Calculated properties

Formula & Functional & Remark & Activation energy for migration of interstitial B along [1-210] [eV] & Activation energy for migration of interstitial B along [30-3-2] [eV] \\
\hline
B diffusion along the (10-13)[1-210] symmetric tilt grain boundary in hcp Ru & RPBE & the same calculation in r2SCAN missed its lab check & 2.15 & 3.23 \\